Relaxed structures from a DFT study of dicobalt hexacarbonyl tert-butylacetylene adsorbed on bare α-quartz SiO2(0001), closed by siloxane bridges

They can include metastable forms and reference structures, such as a clean host or a free molecule. Learned potentials proposed many of the starting structures, and made any amorphous part.

A slab (C12Co2H24O83Si35), relaxed in r2SCAN+rVV10 with the first 56 atoms held:
156
Lattice="12.8783 0 0 -6.4392 11.153 0 0 0 32" pbc="T T F"
O 4.898 0.035 5
H 0.004 0.703 5.009
O 0.299 1.628 5
H 8.283 2.296 5.009
O 8.578 3.221 5
H 3.683 3.89 5.009
O 3.978 4.815 5
H -0.916 5.483 5.009
O -0.621 6.408 5
H 7.363 7.076 5.009
O 7.658 8.001 5
H 2.764 8.669 5.009
O 3.058 9.595 5
H -1.836 10.263 5.009
H 6.634 0.006 5.192
H 2.035 1.599 5.192
H 10.314 3.192 5.192
H 5.714 4.786 5.192
H 1.115 6.379 5.192
H -3.485 7.972 5.192
H 4.794 9.565 5.192
O 7.541 0.274 5.441
O 2.942 1.867 5.441
O -1.658 3.46 5.441
O 6.621 5.053 5.441
O 2.022 6.647 5.441
O -2.578 8.24 5.441
O 5.701 9.833 5.441
Si 4.106 0.968 6.098
Si -0.493 2.562 6.098
Si 7.786 4.155 6.098
Si 3.187 5.748 6.098
Si -1.413 7.341 6.098
Si 6.866 8.935 6.098
Si 2.267 10.528 6.098
O 9.677 0.513 6.697
O 5.077 2.107 6.697
O 0.478 3.7 6.697
O 8.757 5.293 6.697
O 4.157 6.887 6.697
O -0.442 8.48 6.697
O -5.042 10.073 6.697
O -0.869 1.538 7.291
O 7.41 3.131 7.291
O 2.81 4.724 7.291
O -1.789 6.317 7.291
O 6.49 7.911 7.291
O 1.891 9.504 7.291
O -2.709 11.097 7.291
Si 10.744 0.739 7.89
Si 6.144 2.333 7.89
Si 1.545 3.926 7.89
Si -3.054 5.519 7.89
Si 5.224 7.113 7.89
Si 0.625 8.706 7.89
Si -3.974 10.299 7.89
O 5.627 5.659 8.449
O 6.546 0.881 8.455
O 1.939 2.471 8.453
O 10.228 4.068 8.458
O 1.023 7.254 8.461
O -3.57 8.848 8.458
O 4.701 10.44 8.46
O 10.155 1.575 9.134
O 5.552 3.166 9.133
O 0.96 4.762 9.136
O -3.645 6.355 9.133
O 4.637 7.947 9.136
O 0.032 9.541 9.132
O -4.571 11.131 9.132
Si 1.855 1.479 9.714
Si 10.146 3.075 9.719
Si 5.542 4.669 9.711
Si 0.942 6.262 9.724
Si -3.655 7.855 9.72
Si 4.622 9.447 9.723
Si 0.022 11.04 9.715
O 7.707 0.238 10.684
O 0.545 1.583 10.668
O 3.104 1.833 10.677
O 8.83 3.182 10.665
O -1.494 3.428 10.695
O 4.229 4.784 10.657
O 6.786 5.021 10.682
O -0.37 6.362 10.675
O 2.183 6.625 10.696
O 7.909 7.965 10.666
O -2.413 8.206 10.693
O 3.311 9.549 10.675
O 5.864 9.805 10.694
O -1.289 11.148 10.665
Si 7.835 0.314 12.297
Si 0.507 1.431 12.293
Si 3.231 1.912 12.29
Si 8.789 3.028 12.289
Si -1.366 3.504 12.312
Si 4.184 4.626 12.281
Si 6.913 5.102 12.295
Si -0.413 6.211 12.301
Si 2.309 6.691 12.313
Si 7.868 7.809 12.292
Si -2.288 8.282 12.309
Si 3.27 9.394 12.3
Si 5.992 9.877 12.309
Si -1.334 10.988 12.288
O 8.859 1.476 12.704
O 4.267 3.07 12.683
O -0.336 4.66 12.715
O 7.946 6.255 12.694
O 3.344 7.844 12.717
O -1.253 9.44 12.704
O -5.854 11.034 12.712
O 3.764 0.502 12.849
O 7.438 3.682 12.847
O 2.834 5.267 12.845
O 6.379 0.596 12.928
O -0.839 2.086 12.858
O 1.781 2.191 12.925
O 10.056 3.781 12.939
O 5.458 5.376 12.928
O -1.761 6.866 12.859
O 0.856 6.972 12.942
O 6.519 8.459 12.856
O -3.742 8.568 12.934
O 1.922 10.055 12.858
O 4.538 10.156 12.941
H 5.874 2.538 14.406
H 8.735 1.934 15.36
C 5.789 2.59 15.477
H 0.725 11.02 15.527
O 8.183 5.415 15.747
O 3.889 6.007 15.728
O -2.505 10.535 15.744
O 1.965 3.36 15.789
C 4.125 0.437 16.143
C 4.639 5.24 16.124
C 2.918 2.845 16.151
C 7.265 4.869 16.159
C 8.814 1.917 16.448
C 6.372 2.174 16.61
C 0.892 11.06 16.605
H 9.666 1.29 16.72
Co 4.41 2.059 16.736
Co 5.827 4.062 16.741
H 9.015 2.929 16.8
H 1.781 10.469 16.838
C 7.534 1.353 17.085
H 0.038 10.599 17.103
C 4.176 1.841 18.49
C 5.919 4.344 18.5
C 7.668 1.372 18.606
H 8.504 0.741 18.915
H 7.853 2.383 18.971
H 6.764 0.993 19.086
O 4.031 1.7 19.614
O 5.976 4.518 19.628

A slab (C12Co2H24O83Si35), relaxed in r2SCAN+rVV10 with the first 56 atoms held:
156
Lattice="12.8783 0 0 -6.4392 11.153 0 0 0 32" pbc="T T F"
O 4.898 0.035 5
H 0.004 0.703 5.009
O 0.299 1.628 5
H 8.283 2.296 5.009
O 8.578 3.221 5
H 3.683 3.89 5.009
O 3.978 4.815 5
H -0.916 5.483 5.009
O -0.621 6.408 5
H 7.363 7.076 5.009
O 7.658 8.001 5
H 2.764 8.669 5.009
O 3.058 9.595 5
H -1.836 10.263 5.009
H 6.634 0.006 5.192
H 2.035 1.599 5.192
H 10.314 3.192 5.192
H 5.714 4.786 5.192
H 1.115 6.379 5.192
H -3.485 7.972 5.192
H 4.794 9.565 5.192
O 7.541 0.274 5.441
O 2.942 1.867 5.441
O -1.658 3.46 5.441
O 6.621 5.053 5.441
O 2.022 6.647 5.441
O -2.578 8.24 5.441
O 5.701 9.833 5.441
Si 4.106 0.968 6.098
Si -0.493 2.562 6.098
Si 7.786 4.155 6.098
Si 3.187 5.748 6.098
Si -1.413 7.341 6.098
Si 6.866 8.935 6.098
Si 2.267 10.528 6.098
O 9.677 0.513 6.697
O 5.077 2.107 6.697
O 0.478 3.7 6.697
O 8.757 5.293 6.697
O 4.157 6.887 6.697
O -0.442 8.48 6.697
O -5.042 10.073 6.697
O -0.869 1.538 7.291
O 7.41 3.131 7.291
O 2.81 4.724 7.291
O -1.789 6.317 7.291
O 6.49 7.911 7.291
O 1.891 9.504 7.291
O -2.709 11.097 7.291
Si 10.744 0.739 7.89
Si 6.144 2.333 7.89
Si 1.545 3.926 7.89
Si -3.054 5.519 7.89
Si 5.224 7.113 7.89
Si 0.625 8.706 7.89
Si -3.974 10.299 7.89
O 1.03 7.252 8.449
O 6.541 0.88 8.459
O 1.946 2.474 8.456
O 10.22 4.064 8.452
O 5.625 5.66 8.455
O -3.576 8.847 8.459
O 4.711 10.442 8.46
O 10.142 1.57 9.129
O 5.556 3.169 9.134
O 0.953 4.76 9.134
O -3.639 6.355 9.137
O 4.637 7.949 9.135
O 0.037 9.54 9.136
O -4.565 11.133 9.133
Si 1.863 1.48 9.716
Si 10.131 3.07 9.711
Si 5.545 4.669 9.718
Si 0.943 6.263 9.711
Si -3.656 7.856 9.723
Si 4.625 9.45 9.722
Si 0.023 11.04 9.722
O 7.705 0.244 10.692
O 0.551 1.585 10.667
O 3.108 1.835 10.686
O 8.822 3.178 10.663
O -1.495 3.415 10.674
O 4.23 4.772 10.665
O 6.787 5.027 10.689
O -0.372 6.38 10.656
O 2.186 6.613 10.683
O 7.91 7.959 10.673
O -2.415 8.217 10.694
O 3.314 9.56 10.671
O 5.869 9.803 10.694
O -1.288 11.143 10.674
Si 7.834 0.319 12.308
Si 0.508 1.433 12.29
Si 3.239 1.911 12.299
Si 8.782 3.028 12.29
Si -1.371 3.505 12.286
Si 4.191 4.622 12.29
Si 6.912 5.101 12.305
Si -0.414 6.219 12.279
Si 2.314 6.694 12.298
Si 7.869 7.807 12.298
Si -2.287 8.286 12.311
Si 3.269 9.401 12.297
Si 5.992 9.878 12.31
Si -1.328 10.991 12.3
O 8.866 1.478 12.706
O 4.263 3.071 12.707
O -0.333 4.661 12.675
O 7.945 6.255 12.712
O 3.351 7.845 12.692
O -1.253 9.44 12.714
O -5.857 11.039 12.715
O 2.84 5.274 12.85
O -1.763 6.861 12.845
O 3.762 0.496 12.857
O 6.38 0.6 12.938
O -0.833 2.099 12.857
O 1.782 2.193 12.929
O 7.436 3.682 12.852
O 10.057 3.796 12.913
O 5.456 5.389 12.927
O 0.859 6.964 12.931
O 6.523 8.464 12.862
O -3.74 8.565 12.942
O 1.921 10.054 12.856
O 4.539 10.158 12.94
H 1.187 4.176 14.441
H 0.04 1.458 15.459
H 2.639 1.602 15.484
C 1.164 4.263 15.514
O -0.729 7.667 15.726
O 2.561 7.865 15.708
O 4.856 4.149 15.768
O 10.33 3.686 15.964
C -0.478 6.629 16.135
C 2.475 6.809 16.139
C 3.863 4.536 16.186
C -1.576 4.195 16.285
C 0.097 1.349 16.544
C 2.593 1.512 16.571
C 1.207 3.545 16.644
H 0.201 0.288 16.781
H 2.635 0.452 16.829
Co -0.107 5.007 16.781
Co 2.339 5.152 16.779
H -0.842 1.7 16.974
H 3.468 2 17
C 1.294 2.124 17.118
C -0.373 5.115 18.54
C 2.649 5.253 18.533
C 1.284 2.027 18.642
H 1.343 0.981 18.95
H 0.367 2.45 19.056
H 2.134 2.556 19.074
O -0.537 5.182 19.668
O 2.849 5.314 19.656
